[HSE06 on r2SCAN+rVV10 geometries] HfO₂:La (Pca2₁, 6.25% cation-site substitution, 1.56% of O sites vacant for charge balance), zero pressure, one Hf₃₀La₂O₆₃ SQS (remark: not checked against measurements): calculated band gap (counting any defect levels) = 5.05 eV
[hybrid DFT (HSE06)] sinoite (disilicon dinitride oxide), Zn_Si, lowest-energy configuration for each charge state (remark: the supercell may bias an open shell's anisotropy; not checked against measurements): change in formation energy at a hydrostatic volume change of -1.5% (charge -1, Fermi level at the valence band top) = 148 meV, change in formation energy at a hydrostatic volume change of +1.5% (charge -1, Fermi level at the valence band top) = -160 meV, change in formation energy at -2% biaxial strain in the (001) plane (charge -1, Fermi level at the valence band top) = 286 meV, change in formation energy at +2% biaxial strain in the (001) plane (charge -1, Fermi level at the valence band top) = -405 meV, change in formation energy at -1% strain under uniaxial stress along [100] (charge -1, Fermi level at the valence band top) = 95 meV, change in formation energy at +1% strain under uniaxial stress along [100] (charge -1, Fermi level at the valence band top) = -111 meV
[B2GP-PLYP-D3(BJ)//ωB97X-D3(BJ)] gas-phase dissociative ionization e⁻ + CoCl2(NMe3) → CoCl2 + NMe3⁺ + 2 e⁻ (remark: not checked against measurements): thermochemical threshold energy at 0 K = 9.07 eV
[a collision-limit estimate on PBE0-D3(BJ)] gas-phase reaction Ni(CO)3(NCMe) → Ni(CO)2(NCMe) + CO, NCMe: acetonitrile (remark: not checked against measurements): log10 of an upper bound on the high-pressure rate constant in s⁻¹ (200 °C) = 7.1, log10 of an upper bound on the high-pressure rate constant in s⁻¹ (300 °C) = 9.1, log10 of an upper bound on the high-pressure rate constant in s⁻¹ (400 °C) = 10.4
[r2SCAN ΔSCF on r2SCAN+rVV10 geometries] amorphous HfO2 with 6.7 OH per nm², N atom (in C8H25N4Sn; bonded to 2 C and Sn; accepting an H bond from O) of reacted Sn(NMe2)4 (turned into C8H25N4Sn (with H from the slab, on Hf and O)), coverage 0.84 per nm² (remark: its lab check passed, but had no case like this; one small patch, and a learned potential made the glass; other products may be lower): core-level N 1s binding energy (from the vacuum level of the adsorbate-free surface, calibrated to one measured line) = 402.82 eV
[DFT (PBEsol)] perovskite SrTiO3 with 1 Hf for Ti in 4 formula units, (001) film at -1% biaxial strain, space group P1, pseudocubic axes a ≤ b (remark: not checked against measurements; functionals give different space groups; for one orientation of the dopants; the cell is polar, so this may be a frozen ferroelectric's response; omits the quantum motion that keeps real SrTiO3 non-polar; includes local shifts around the defects): ionic polarization from formal charges = 10.6 μC/cm²
[harmonic transition-state theory on rev-vdW-DF2] splitting of chemisorbed CH₃NH₂ into adsorbed CH₂NH₂ and a hydrogen adatom on Si-terminated CoSi₂(111) (remark: this method missed its lab check on barriers): log10 of the forward rate constant in s⁻¹ (200 °C) = -2.1, log10 of the forward rate constant in s⁻¹ (300 °C) = 0.3, log10 of the forward rate constant in s⁻¹ (400 °C) = 2.0, log10 of the backward rate constant in s⁻¹ (300 °C, per site at unit coverages) = 5.3, log10 of the reaction probability per collision from the gas (300 °C) = -6.8
[RPBE ΔSCF on r2SCAN+rVV10 geometries] bare RuAl(110) surface, surface Ru atom (bonded to 6 Al and 4 Ru, and to Cl of the adsorbate; 0.1 Å above the adsorbate-free surface's top heavy atom; one of 2 alike) beside intact adsorbed SiHCl3, surface coverage 1.00 nm⁻² (remark: its lab check passed, but had no case like this; its calibration, in a metal, may not carry over; at best metastable, as a reacted form is lower): core-level Ru 3d5/2 binding energy (from the Fermi level, calibrated to one measured line) = 278.71 eV
[rev-vdW-DF2] Al(N(CH3)2)Cl adsorbed on Al/Sc-terminated Al3Sc(111) (remark: this method missed its lab check): formation energy (against Al(s), CH4(g), NH3(g), HCl(g) and H2(g)) = -0.88 eV
[PBEsol with a finer k-mesh on r2SCAN+rVV10 geometries] short-circuited Al(001)/wurtzite AlN(0001)/Al(001) capacitor, monodomain ferroelectric 8 cation layers thick, fcc Al constrained to its in-plane lattice, abrupt interfaces (remark: the same calculation in HSE06 missed its lab check; an electrode reconstructed): electron barrier (interface that the polarization points away from) = 1.86 eV, electron barrier (interface that the polarization points toward) = 1.88 eV, hole barrier (interface that the polarization points away from) = 2.37 eV, hole barrier (interface that the polarization points toward) = 2.34 eV
[r2SCAN+rVV10] layered hexagonal (held flat) Ga0.75Sc0.25N with Lu on 4.17% of the cation sites, stress-free, one quasi-random Ga34Sc12Lu2N48 cell: mean Bader charge of Ga = 1.67 e, mean Bader charge of Sc = 1.90 e, mean Bader charge of Lu = 1.96 e, mean Bader charge of N = -1.74 e
[RPBE//rev-vdW-DF2] *WF₄ → *WF₃ + *F over W(110) (remark: this method puts whole depositions too far uphill): reaction energy (each species adsorbed separately) = -0.27 eV
[HSE06-D3(BJ)//r2SCAN+rVV10] a-Al₂O₃ slab with 7.2 surface OH per nm², reaction O-H* + MoO2Cl2 → O-MoO2Cl* + HCl at a full inhibitor layer of butanoic acid (bound by nPrCOOH + OH* → C4H7O2* + H2O; 4.5 per nm²), supercell area of 1.11 nm² (remark: not checked against measurements; from a constrained structure, not a true saddle; one patch of a glass that a learned potential made; the constraint may raise the top; the slab has a lower form; the true top may be higher): transition-state energy (relative to the separated reactants) = 1.86 eV, activation barrier (from the adsorbed state) = 2.41 eV
[PBE0-D3(BJ)] gas-phase reaction Al(CH3CH(CH2)CH3)2(acac) → AlH(CH3CH(CH2)CH3)(acac) + CH3C(CH2)CH3, acac: acetylacetonate (remark: the same calculation in ωB97M-V missed its lab check): reaction enthalpy at 298 K = 113.7 kJ/mol, reaction entropy at 298 K and 1 bar = 187 J/(mol K)
[DFT (r2SCAN)] Cu (Fm-3m), Mo-P pair (Mo on Cu's site and P on Cu's site), 108-site supercell, 2.43 Å apart, on lattice sites 2.53 Å apart, sharing 4 host neighbours: shortest P-Cu distance = 2.48 Å, displacement of P off the lattice site = 0.03 Å
[LAK on r2SCAN geometries] amorphous InGaZnO4 of low density (5.53 g/cm³), O atom (bonded to 1 Ga and 2 Zn; 3.91 Å from the defect) at interstitial H (charge +1; as a hydroxyl; nearest metals Zn at 2.4 Å, Zn at 2.4 Å, Zn at 2.4 Å, Ga at 2.4 Å and In at 2.7 Å) (remark: such values missed their lab check; a learned potential made the glass): quadrupole coupling C_Q of ¹⁷O = 4.79 MHz